Calculated properties

r2SCAN+U run on FeOF [#187] finished: enthalpy of formation = -2.02 eV/atom
DFT-r2SCAN run on Ti5Ge [#12], no spin finished: volume per atom = 16.9 A^3/atom